DFT results

MgZnO2 (R-3m) by DFT-PBE -> lattice parameter a 3.037 Å, c 29.73 Å, mass per unit volume 5.105 g/cm^3, mean NN distance 2.137 Å, min. Mg–1NN distance 2.119 Å, maximum distance from Mg to its first-shell neighbors 2.138 Å
RuCoNiSi6 (P3m1, no. 156) by DFT-PBEsol -> volume 13 Å^3/atom